Simulation summary

compound; symmetry; method; remark; formation energy from the elements [eV/atom]
Y2HfIn3; P4/mmm; PBEsol; -; -0.4
Mg3CdTe2S2; Cmm2; rSCAN; -; -1.1
Ga3AlP3Sb; R3m; r2SCAN+D3(BJ); doubtful: it includes the strain energy of another functional's geometry; -0.4
Pt4ZnCuAl2; Cmmm; N12; -; -0.8
TiPt2Ga; P63/mmc; PBEsol; -; -0.8
Na2N3I; P4/mbm; HSE06; -; -0.5
Na3Ir3SeS5; Cm; LDA; doubtful: it includes the strain energy of another functional's geometry; -0.8
BeAg2GeS4; I-42m; LDA; -; -0.5
Cu2ZnIn2Se3S2; Cm; LDA; -; -0.5
Mg2Zr2Al; I4/mmm; revTPSS; -; -0.2
SrRu2BGe2; P4/mmm; HSE06; doubtful: it includes the strain energy of another functional's geometry; -0.5
Hf3S2Se3Te; Cm; LDA; doubtful: it includes the strain energy of another functional's geometry; -1.2
Rb2AlGaSiGe; Cm; r2SCAN; -; -0.2
Sc2Co2MnCuGe4; C222; MACE-MPA-0 (machine-learned potential); -; -0.4
ScInAlN3; P3m1; WC; doubtful: it includes the strain energy of another functional's geometry; -1.0
MgCdZn2Se4; P-42m; SevenNet-0 (machine-learned potential); -; -0.8
Sr2PdSn3; Cm; BEEF-vdW; -; -0.6
Ti2Sn; Cmmm; AM05; doubtful: it includes the strain energy of another functional's geometry; -0.4
CsSrBiBr6; P312; PET-OMAD-S (machine-learned potential); -; -1.6
Nb3Ir5; Amm2; MS2; doubtful: it includes the strain energy of another functional's geometry; -0.5
HfMn3CuZn; R3m; LDA; doubtful: it includes the strain energy of another functional's geometry; 0.0
Si5C3Ge2; Imm2; OFR2; doubtful: it relaxed to a cell whose proportions differ from the given one's by over 8%; 0.1
Nd2Ir3Pt; R-3m; MACE-MPA-0 (machine-learned potential); -; -0.8
MoAuSe4; P2/m; r2SCAN; -; -0.2
BaPbSn2F8; Imm2; r2SCAN; -; -2.8
BaAs2Sb; C2/m; PBEsol; -; -0.6
CaCu5; F-43m; rSCAN; -; 0.0
TiRu4Al3; P4/mmm; MS0; -; -0.8
Li6SbO5I; F-43m; PBEsol; -; -1.7
Pt2Ni4Al3Ge3; I4/mmm; HSE06; -; -0.5
ZrPd4Pt4; Cm; mBEEF; doubtful: it includes the strain energy of another functional's geometry; -0.5
LuZrTi4Co6; I4/mmm; WC; doubtful: it includes the strain energy of another functional's geometry; -0.3